First-principles data

[DFT (LDA)] Cs2SnCdCl6 (P4/mmm): bulk modulus K = 34 GPa
[MACE-MPA-0 (machine-learned potential)] Tl2BiAsSnS6 (P3, #143): bulk modulus K = 24 GPa
[Stillinger-Weber (force field)] Zn3Cd5Se8 (Cm, #8): bulk modulus K = 59 GPa
[MACE-MPA-0+D3(BJ) (machine-learned potential)] zinc-blende aluminum phosphide: bulk modulus K = 102 GPa [expt.: bulk modulus = 95 GPa]